DFT results

Mg$_{5}$SeS$_{4}$ (R-3m)
functional: r2SCAN+rVV10
magnetic moment: 0.0 μB per atom

HP3-silicon(IV) sulfide
functional: HSE06+D3
magnetic moment: 0.0 μB per atom

Li2BeP2 (P-421m)
functional: r2SCAN meta-GGA
magnetic moment: 0.0 μB per atom

NdMg$_{3}$Pt$_{3}$In$_{3}$ (P-6m2)
functional: r2SCAN meta-GGA
remark: 4f moments left out
magnetic moment: 0.0 μB per atom

Ti$_{2}$Al$_{5}$Si (P4/mmm)
functional: r2SCAN meta-GGA
magnetic moment: 0.0 μB per atom

Lu$_{2}$Po$_{2}$Se (R-3m)
functional: r2SCAN+rVV10
magnetic moment: 0.0 μB per atom

SiAs$_{2}$O$_{5}$ (P-42$_{1}$m)
functional: GGA-PBE
magnetic moment: 0.0 μB per atom

CaCoAsH (P4/nmm)
functional: r2SCAN meta-GGA
magnetic moment: 0.0 μB per atom

Ba3Ir7Zn4In4 (Cmmm)
functional: r2SCAN meta-GGA
magnetic moment: 0.0 μB per atom

MgMnTe$_{2}$ (Imm2)
functional: r2SCAN+rVV10
magnetic moment: 0.0 μB per atom

Mn(TeO3)2 (P21/c)
functional: GGA-PBE
magnetic moment: 0.0 μB per atom

CaF2-type nickel disilicide
functional: r2SCAN meta-GGA
magnetic moment: 0.0 μB per atom

Hg$_{2}$PtI$_{6}$ (P-1)
functional: vdW-DF3-opt2
magnetic moment: 0.0 μB per atom

GaSe$_{6}$Cl$_{3}$ (Cm)
functional: rev-vdW-DF2
magnetic moment: 0.0 μB per atom

sodium chromate(VI) (Fd-3m)
functional: r2SCAN meta-GGA
magnetic moment: 0.0 μB per atom

Li$_{2}$PdSb$_{2}$ (P2$_{1}$/c)
functional: r2SCAN+rVV10
magnetic moment: 0.0 μB per atom